Calculated properties

According to r²SCAN+D3(BJ)-ATM, a neutral Sr interstitial in NaSrVF6 in P312 (27-atom cell, from the pure elements) has an E_f of -2.20 eV.

According to GGA-PBEsol, Cr_W (q = 0) in tetragonal PtCr2WN in P4/mmm, No. 123 (supercell size: 40 atoms, reference: pure elements) has an E_f of -0.36 eV.

At the GGA-PBEsol level, Va_Ag (q = 0) (next to 9 Ag and 3 Au) in monoclinic Ag3Au in C2/m, No. 12 (silver-rich, 36 atoms/cell) shows an E_f of 0.94 eV.

At the BEEF-vdW level, Va_Cd (q = 0) (site 2 of 4) in trigonal Zn2Cd4S5Se in P3m1, No. 156 (supercell size: 36 atoms, reference: pure elements) shows an E_f of 3.67 eV.

According to r²SCAN, C_Ge (q = 0) (next to 2 C) in orthorhombic Ge2Si3C5 in Imm2, No. 44 (supercell size: 50 atoms, reference: pure elements) has an E_f of 0.21 eV.

At the r²SCAN level, Ta_Nb (q = 0) (site 3 of 3) in triclinic Nb5Ta8 in P-1, No. 2 (tantalum-rich, 26 atoms/cell) shows an E_f of 0.03 eV.

According to r²SCAN+SOC, a neutral Nb vacancy in Nb2WMo in P4/mmm (32-atom cell, from the pure elements) has an E_f of 4.94 eV.

According to HSE, N_i (q = 0) in monoclinic Zn8Ni4Y in C2/m, No. 12 (supercell size: 26 atoms, reference: pure elements) (remark: doubtful: it includes the strain energy of another functional's geometry) has an E_f of 0.45 eV.

At the r²SCAN level, Va_Ag (q = 0) in orthorhombic AgIrMo5Ti in Pmm2, No. 25 (supercell size: 32 atoms, reference: pure elements) shows an E_f of 1.45 eV.

At the r²SCAN+SOC level, Va_Nb (q = 0) in tetragonal Pd5Nb4 in I4/mmm, No. 139 (niobium-rich, 27 atoms/cell) shows an E_f of 2.11 eV.

According to PET-OMat-S (machine-learned potential), a neutral Ge-on-Si antisite (site 2 of 3) in Co2Ni2Si3Ge5 in Cm (36-atom cell, from the pure elements) has an E_f of 0.23 eV.

At the r²SCAN level, Va_Sr (q = 0) in tetragonal MnCaSrO4 in I4mm, No. 107 (supercell size: 28 atoms, reference: pure elements) shows an E_f of 9.34 eV.

According to HSE, Va_Ti (q = 0) (site 3 of 4) in monoclinic Ti6Hf2C5 in Cm, No. 8 (supercell size: 26 atoms, reference: pure elements) (remark: doubtful: it includes the strain energy of another functional's geometry) has an E_f of 6.38 eV.

According to r²SCAN+SOC, Va_Te (q = 0) (site 1 of 3) in trigonal Cd8Se5Te3 in P3m1, No. 156 (supercell size: 48 atoms, reference: pure elements) (remark: doubtful: it includes the strain energy of another functional's geometry) has an E_f of 2.61 eV.

At the mBEEF level, a neutral Sn-on-Si antisite in SiSn in Fmmm (48-atom cell, Si-rich) (remark: doubtful: it includes the strain energy of another functional's geometry) shows an E_f of -0.71 eV.

According to PET-MAD-S 1.6 (machine-learned potential), Va_C (q = 0) (next to 3 Hf and 3 Ta) in trigonal Ta3HfC2As2 in P3m1, No. 156 (supercell size: 32 atoms, reference: pure elements) has an E_f of 2.58 eV.